Simulation summary

## ScBr₂Cl in No. 1
PET-OMat-S+D3(BJ) (machine-learned potential) results
lowest zone-center optical phonon frequency (negative if imaginary): 54.56 cm-1

## Hf₄AuC₂S in No. 187
DFT-PBEsol results
lowest zone-center optical phonon frequency (negative if imaginary): 54.33 cm-1
phonon-limited in-plane resistivity ρ_ab at room temperature: 40.97 uOhm cm
phonon contribution to the c-axis resistivity at room temperature: 116.1 uOhm cm
electron-phonon interaction constant lambda: 0.775
electron mean free path λ (300 K): 3.456 nm